Calculated properties

Cs2TlYCl6 (P21/c) by r2SCAN+rVV10 → b-axis electron effective mass 0.73 mₑ, m_e* (17° from [100]) 1.2 mₑ, electron effective mass in a direction tilted 17 degrees from the perpendicular to the ab plane 1.8 mₑ
Sb(CH3)(N3)2 (P-1) by r2SCAN+rVV10 → calculated minimum direct band gap with spin-orbit coupling 3.13 eV
Ti₃ULi₄S₈ (R-3m) by DFT-r2SCAN → volume per atom 17.5 Å^3/atom
TaNb6Ir (Cmmm) by DFT-r2SCAN → N(E_F) 0.79 per eV per atom